When Mg2RhGe (P63/mmc) is calculated with LDA, the magnetic moment per atom is 0.00 μB/atom.